Calculated properties

InP, platinum atom occupying an indium lattice site, charge +1, spin 1, about Cs symmetry, nucleus: Pt with 4 P at 2.32 to 2.36 Å, part of the defect and with the most spin; PBEsol on HSE06 geometries (remark: transition-metal guests' couplings missed their lab check; the ground state is unsure; the orbital term is left out, and may be large); anisotropic ¹⁹⁵Pt hyperfine coupling constant b (A∥ = a + 2b): -74.3 MHz
InF<sub>3</sub>(01-12) slab, ligand transfer F* + HCOOH → HCOO* + HF, which hands HCOO to a top In atom (originally bonded to 6 F), 1.17 nm² surface cell; RPBE//r2SCAN+rVV10 (remark: not checked against measurements; the product has a lower form); reaction energy from the separated reactants to the separated products: 0.38 eV; desorption energy of the gaseous reaction product: -0.01 eV
amorphous SiO2 with 4.1 OH per nm², N atom (in C10H31N5Ta; bonded to 2 C and Ta; one of 4 alike) of reacted Ta(NMe2)5 (turned into C10H31N5Ta (with H from the slab, on O)), coverage 0.69 per nm²; HSE06 ΔSCF on r2SCAN+rVV10 geometries (remark: not checked against measurements; one small patch, and a learned potential made the glass; the surface is metastable, as it has a lower form; other products may be lower); core-level N 1s binding-energy shift relative to N bonded to 2 C and Ta in gaseous Ta(NMe2)5, a mean over 5 such atoms: -0.16 eV
m-HfO<sub>2</sub>, niobium atom occupying a hafnium lattice site paired with a strontium atom occupying a hafnium lattice site, charge 0, spin 1/2, about C1 symmetry, nucleus: Hf with 7 O at 2.03 to 2.22 Å, 3.08 Å from the atom with the most spin; HSE06 (remark: this charge is never the stable one; the isotropic part lacks core polarization); ¹⁷⁷Hf Fermi contact hyperfine interaction: -7.02 MHz; ¹⁷⁷Hf dipolar HFC A<sub>dip</sub> (A∥ = A<sub>iso</sub> + 2A_dip): -0.33 MHz
β-Si<sub>3</sub>N<sub>4</sub>(0001) surface terminated with 6.0 NH<sub>2</sub> and 6.0 NH per nm², those unreacted N-H bonds that were held in place (22 per cell) around the step N-H* + SiH3(NiPr2) → N-SiH3* + HNiPr2, cell area 1.5 nm²; finite-field PBEsol (remark: not checked against measurements; the product may have lower forms; each bond is taken as a local mode); total IR absorption intensity of these bonds' stretches in the step's product state (E-field along the surface normal): 206 km/mol
CMo<sub>2</sub> in Pbcn, interstitial germanium diffusion, b > c > a; r2SCAN (remark: not checked against measurements); activation energy for migration in the [001] direction: 1.13 eV; activation energy for migration in three dimensions: 2.13 eV; solution energy at the highest saddle point, relative to bulk Ge: 6.02 eV
Cl atom transfer from adsorbed AlHCl to the Al-terminated Ni<sub>2</sub>Al<sub>3</sub>(10-11) surface, leaving AlH*; harmonic transition-state theory on r2SCAN+rVV10//rev-vdW-DF2 (remark: the same calculation in rev-vdW-DF2 missed its lab check on barriers); 200 °C forward rate constant, log10(k/s⁻¹): 9.5; 300 °C forward rate constant, log10(k/s⁻¹): 10.0; 400 °C forward rate constant, log10(k/s⁻¹): 10.4; base-10 logarithm of the per-site reverse rate constant in s⁻¹ at 300 °C and unit coverages: 7.2
beta-Ga<sub>2</sub>O<sub>3</sub> (010) (clean surface), surface O atom (bonded to 4 Ga; 1.6 Å below the adsorbate-free surface's top heavy atom) beside reacted H2S (split into SH (on Ga) and H (on O)), surface coverage 0.73 nm⁻²; HSE06 ΔSCF on r2SCAN+rVV10 geometries (remark: its lab check passed, but had no case like this; the surface is metastable, as it has a lower form; other products may be lower); BE(O 1s) relative to E<sub>vac</sub> of the surface prior to adsorption (single-line experimental calibration): 536.79 eV; oxygen 1s core-electron binding energy shift (ΔCEBE) from the same level in the substrate: 0.50 eV
amorphous InGaZnO4 (cooled at 3 K/ps), Zn atom (bonded to 4 O; to 5 O without the defect; 3.83 Å from the defect) at an O vacancy holding two H (charge +2; as one H on metal and a hydroxyl; the missing O was bonded to 2 In and 2 Zn; nearest metals In at 2.1 Å, In at 2.1 Å, Zn at 2.2 Å, Zn at 2.5 Å and Ga at 3.4 Å); HSE06 on r2SCAN geometries (remark: such values missed their lab check; a learned potential made the glass); ⁶⁷Zn quadrupole coupling C_Q (eQV_zz/h): 33.0 MHz
amorphous oxide with a metal composition of In:Ga:Zn = 5:1:6, In atom (bonded to 5 O; to 6 O without the defect; 2.66 Å from the defect) at an O vacancy with one H 2.1 Å away (charge -1; as H on metal; the missing O was bonded to 2 In and 2 Zn; the metals nearest to the vacant site are In at 1.4 Å, Zn at 2.2 Å, Zn at 2.6 Å, Zn at 2.7 Å and In at 2.7 Å); HSE06 on r2SCAN geometries (remark: such values missed their lab check, which had only other elements; a learned potential made the glass; the structure isn't a minimum in HSE06; it may ionize in a larger cell; metals trap two of the electrons, and in HSE06 such forms are almost never as stable as charge +1; the sign means little, as η is near 1); nuclear quadrupole interaction constant C_Q(¹¹⁵In): -221 MHz
amorphous In-Ga-O with In:Ga = 1:2, O atom (bonded to 3 Ga; to 1 In and 3 Ga without the defect; 3.42 Å from the defect) at an O vacancy (charge +2; the missing O was bonded to 3 In and 1 Ga; nearest metals Ga at 2.3 Å, In at 2.3 Å, In at 2.4 Å, In at 2.7 Å and Ga at 2.9 Å); LAK on r2SCAN geometries (remark: such values missed their lab check; a learned potential made the glass); ¹⁷O quadrupole coupling constant (C_Q): 3.84 MHz
CCOH adsorbed on Al/Cu-terminated η2-CuAl(001) (axes b < c < a); RPBE//rev-vdW-DF2 (remark: the same calculation in rev-vdW-DF2 missed its lab check); formation energy taking CH<sub>4</sub>(g), H<sub>2</sub>O(g) and H<sub>2</sub>(g) as reference states: 4.56 eV
SiO<sub>2</sub>/GaN (polar faces), Si atom (bonded to 3 O at 1.63 to 1.65 Å and 1 Si at 2.36 Å; 1.5 Å from the defect's centre; 4.3 Å into the amorphous SiO2 from the interface at the N face (000-1) of GaN) at an O vacancy (charge 0; 4.1 Å into the amorphous SiO2 from the interface at the N face (000-1) of GaN) in a stack; PBEsol ΔSCF on HSE06 geometries (remark: atoms' shifts narrowly missed their lab check; one small model of the interface; the frozen core made Si's shifts 12% too large in test molecules); Si 2p binding energy shift relative to the average inside the defect-free amorphous SiO<sub>2</sub>: -0.78 eV; Si 2p binding energy shift due to initial-state effects, relative to the line averaged over the interior of the amorphous SiO<sub>2</sub> before the defect is introduced: -0.28 eV; final-state contribution to the Si 2p core-level shift relative to the mean line inside defect-free amorphous SiO<sub>2</sub>: -0.50 eV
dissociation of adsorbed CH<sub>3</sub>CH<sub>2</sub>OH into adsorbed CH<sub>3</sub>CH<sub>2</sub>O and H on PF<sub>3</sub>-precovered Mo(110) (3.6 PF<sub>3</sub> per nm²), surface cell area 1.12 nm²; RPBE//rev-vdW-DF2 (remark: not checked against measurements); reaction energy with each species adsorbed separately: -1.02 eV
Al(CH<sub>3</sub>)Cl adsorbed on the ZrAl<sub>3</sub>(110) surface, D0₂₃ structure, Al-terminated; optB88-vdW//rev-vdW-DF2 (remark: the same calculation in rev-vdW-DF2 missed its lab check); formation energy relative to Al(s), CH<sub>4</sub>(g), HCl(g) and H<sub>2</sub>(g): -1.77 eV
initially clean cubic TaN(100) after adsorption of 1.3 H atoms per nm², reaction 1/2 H2(g) → H(surface), 0.77 nm² surface cell; r2SCAN+rVV10 (remark: not checked against measurements; the starting surface has a lower form); mean ΔE<sub>rxn</sub> from zero up to this coverage: -0.48 eV
Ba-substituted Pbca Hf<sub>0.75</sub>Zr<sub>0.25</sub>O<sub>2</sub> (antipolar orthorhombic), Ba/(all cations) = 3.12%, compensating O vacancy site fraction = 1.56%, zero stress, one Hf<sub>23</sub>Zr<sub>8</sub>BaO<sub>63</sub> special quasirandom structure (SQS); HSE06 on r2SCAN+rVV10 geometries (remark: not checked against measurements); energy relative to the polar o-phase (Pca2_1): -14.9 meV per formula unit
gaseous NiCl2(OH2), name: aquadichloronickel; G0W0@ωB97X-D3(BJ)//ωB97X-D3(BJ) (remark: not checked against measurements); binding energy of occupied level 1, counted from the highest, with levels of like energy grouped: 10.7 eV; binding energy of occupied level 2, counted from the highest, with levels of like energy grouped: 11.0 eV; binding energy of occupied level 3, counted from the highest, with levels of like energy grouped: 11.1 eV; binding energy of occupied level 4, counted from the highest, with levels of like energy grouped: 11.2 eV; binding energy of occupied level 5, counted from the highest, with levels of like energy grouped: 11.2 eV; binding energy of occupied level 6, counted from the highest, with levels of like energy grouped: 11.5 eV
SiO2 on Si(110), Si atom (bonded to 1 P at 2.34 Å and 3 Si at 2.35 to 2.40 Å; bonded to the added P; 0.8 Å into the Si from the interface) at a Si dangling bond (backed by two O and one Si) with P in place of the Si (charge 0; 1.5 Å into the amorphous SiO2 from the interface) in a stack; HSE06 (remark: one small model of the interface); ground-state intrinsic atomic orbital (IAO) charge on the silicon atom: -0.14 e
glassy Y<sub>2</sub>O<sub>3</sub>, reaction Y-O + NH3 → Y-NH2 + H-O of one molecule with one Y-O bond, attack at the Y of one YO6 unit, on a typical 2.21 Å bond whose leaving O is shared by 4 Y at 94°, 106° and 132° to it; rev-vdW-DF2 on r2SCAN+rVV10 geometries (remark: barely checked against measurements; a learned potential made the glass; other bonds change too; probably about 0.2 eV too low, to judge by coupled cluster on molecules; the search is unsure in glasses with a metal; the highest of 2 saddles; includes the molecule's move from another atom, where it may react more easily; the attacked bond doesn't fully break); energy barrier relative to the most stable pre-reaction complex at the bond: 1.08 eV
the reaction Mo(NH3)P* → MoP* + NH3* on Mo/N-terminated β-Mo2N(001); harmonic transition-state theory on rev-vdW-DF2 (remark: this method missed its lab check on barriers); 200 °C forward rate constant, log10(k/s⁻¹): 3.7; 300 °C forward rate constant, log10(k/s⁻¹): 5.2; 400 °C forward rate constant, log10(k/s⁻¹): 6.3
monoclinic ZrO2 in P21/c, N on O's site next to interstitial F, charge -1, spin 1/2, on the O site with 3 Zr at a mean 2.09 Å, about C1 symmetry, nucleus: Zr with 6 O at 2.07 to 2.35 Å, 1 N at 2.13 Å and 1 F at 2.54 Å, 2.13 Å from the atom with the most spin; HSE06 (remark: this charge is never the stable one; the isotropic part lacks core polarization); Zr-91 spin-dipolar hyperfine constant A<sub>dip</sub> (A∥ = A<sub>iso</sub> + 2A_dip): -2.03 MHz
polar orthorhombic (Pca21) HfO<sub>2</sub> with Al on 6.25% of the cation sites and Mo on 3.12% of the cation sites, stress-free cell, one SQS of composition Hf<sub>29</sub>Al<sub>2</sub>MoO<sub>64</sub>, uniform +P to -P reversal, polar ↔ spacer layers; r2SCAN (remark: not checked against measurements); polarisation switching barrier: 23.0 meV per formula unit; ΔE between final and initial polarization states, E<sub>final</sub> − E<sub>initial</sub>, with dopants kept on their original sites: 7.8 meV per formula unit; ½ΔP on switching, c-axis component: 40.8 μC/cm2
dissociation of adsorbed H<sub>2</sub>O<sub>2</sub> into adsorbed OOH and H on CO-precovered Ir(111) (7.8 CO per nm²), surface cell area 1.03 nm²; r2SCAN+rVV10//rev-vdW-DF2 (remark: not checked against measurements; the layer rearranges into a higher form than its reference, and a lower one may exist; an adsorbed state may be short-lived); reaction energy with each species adsorbed separately: 0.09 eV